DFT results

formula, symmetry, method, remark, result, expt.
CoMgGe, "P4/nmm, no. 129", DFT (r2SCAN), -, density 5.69 g/cm³; energy above competing phases -1 meV/atom; cohesive energy 3.65 eV/atom; states at Fermi level 0.41 per eV per atom, -
Fe2MnLi3F12, "P21/c, no. 14", r2SCAN+U, the magnetic order is undecided, largest atomic moment 4.03 μB; magnetisation 0.24 T; lead of parallel spins over the best other order -38 meV per magnetic atom, -
KIn4S5, C2/m, DFT (r2SCAN), -, volume 25.6 Å³/atom, -
MoNp2O7, "Cmcm, no. 63", DFT (r2SCAN), -, energy of formation -2.97 eV/atom, -
PrNi5, P6/mmm, DFT (r2SCAN), -, energy of formation -0.23 eV/atom, "formation enthalpy -161 kJ/mol (298 K, aluminium solution calorimetry)"
RhCuSe4, "P21/c, no. 14", hybrid DFT (HSE06), -, calculated band gap 0.00 eV, -
UPaO4Cl2, "Cm, no. 8", r2SCAN+rVV10, -, density 6.49 g/cm³; energy above competing phases 1 meV/atom; cohesive energy 6.61 eV/atom, -
sodium hexachlorotitanate(III), "P21/c, no. 14", DFT (r2SCAN), -, energy of formation -2.02 eV/atom, -